HSE06 predicts that the (010) surface of orthorhombic MnBiS2Cl (space group Pnma) (3.8 Å thick film) (remark: not the ground state) has an average nearest-neighbor distance ⟨d_NN⟩ of 2.438 Å, a geometric slab thickness excluding atomic radii of 2.853 Å and a shortest interatomic distance of 2.339 Å.

r²SCAN gives the (10-11) surface of rhombohedral Sr4S3 (space group R-3m) (10.9 Å thick film) an average nearest-neighbor distance ⟨d_NN⟩ of 2.864 Å, a geometric slab thickness excluding atomic radii of 10.22 Å and a shortest interatomic distance of 2.714 Å.

r²SCAN gives the (10-10) surface of hexagonal Y3AuAl3Ge2 (space group P-62m) (12.1 Å thick film) an average nearest-neighbor distance ⟨d_NN⟩ of 2.758 Å, a geometric slab thickness excluding atomic radii of 10.95 Å and a shortest interatomic distance of 2.630 Å.

GGA-PBEsol predicts that the (110) surface of cubic NbMnFeAl (space group F-43m) (4.2 Å thick film) has an average nearest-neighbor distance ⟨d_NN⟩ of 2.425 Å, a geometric slab thickness excluding atomic radii of 2.458 Å and a shortest interatomic distance of 2.390 Å.

r2SCAN+D3(BJ) predicts that a two-dimensional crystal of monoclinic TaNi2Te3 (space group P21/m) (layer count 1) has an average nearest-neighbor distance ⟨d_NN⟩ of 2.529 Å, a thickness between the outermost atoms of 3.889 Å, a length of lattice vector a of 3.671 Å and a length of lattice vector b of 10.65 Å.

GGA-PBEsol gives the (111) surface of cubic dicesium uranium hexabromide (space group Fm-3m) (12.7 Å thick film) an average nearest-neighbor distance ⟨d_NN⟩ of 2.979 Å, a geometric slab thickness excluding atomic radii of 9.508 Å and a shortest interatomic distance of 2.743 Å.

GGA-PBEsol gives the (100) surface of CaMnRuGe2 (space group I-4m2) (8.0 Å film) an average nearest-neighbor distance ⟨d_NN⟩ of 2.539 Å, a geometric slab thickness excluding atomic radii of 6.432 Å and a shortest interatomic distance of 2.401 Å.

r²SCAN predicts that the (11-20) surface of rhombohedral Ga5N2P2Sb (space group R3m) (7.3 Å thick film) has an average nearest-neighbor distance ⟨d_NN⟩ of 2.109 Å, a geometric slab thickness excluding atomic radii of 7.139 Å and a shortest interatomic distance of 1.874 Å.

r²SCAN predicts that the (11-20) surface of HgBiAs (space group P3m1) (6.1 Å film) has an average nearest-neighbor distance ⟨d_NN⟩ of 2.820 Å, a geometric slab thickness excluding atomic radii of 4.616 Å and a shortest interatomic distance of 2.727 Å.

r²SCAN gives the (110) surface of Hf2ZnSi (space group P21/m) (8.9 Å film) an average nearest-neighbor distance ⟨d_NN⟩ of 2.569 Å, a geometric slab thickness excluding atomic radii of 8.227 Å and a shortest interatomic distance of 2.369 Å.

r²SCAN gives the (100) surface of orthorhombic Hf2TaMoSi2 (space group Pmn21) (7.0 Å thick film) an average nearest-neighbor distance ⟨d_NN⟩ of 2.596 Å, a geometric slab thickness excluding atomic radii of 5.524 Å and a shortest interatomic distance of 2.529 Å.

HSE06 gives the (111) surface of cubic ordered Mg2Si0.25Sn0.75 (space group Pm-3m) (7.7 Å thick film) an average nearest-neighbor distance ⟨d_NN⟩ of 2.766 Å, a geometric slab thickness excluding atomic radii of 5.281 Å and a shortest interatomic distance of 2.688 Å.

r²SCAN predicts that the (110) surface of tetragonal Ru2RhAl3 (space group P4/mmm) (4.2 Å thick film) has an average nearest-neighbor distance ⟨d_NN⟩ of 2.523 Å, a geometric slab thickness excluding atomic radii of 2.102 Å and a shortest interatomic distance of 2.519 Å.

r²SCAN gives the (110) surface of Y5RhAu4 (space group P4/mmm) (7.5 Å film) an average nearest-neighbor distance ⟨d_NN⟩ of 2.961 Å, a geometric slab thickness excluding atomic radii of 5.096 Å and a shortest interatomic distance of 2.744 Å.

HSE06 gives the (100) surface of tetragonal Cu2CdSiS4 (space group I-42m) (13.5 Å thick film) an average nearest-neighbor distance ⟨d_NN⟩ of 2.198 Å, a geometric slab thickness excluding atomic radii of 13.82 Å and a shortest interatomic distance of 2.072 Å.

r²SCAN predicts that the (100) surface of tetragonal thallium gallium selenide (space group I4/mcm) (11.9 Å thick film) has an average nearest-neighbor distance ⟨d_NN⟩ of 2.633 Å, a geometric slab thickness excluding atomic radii of 10.60 Å and a shortest interatomic distance of 2.412 Å.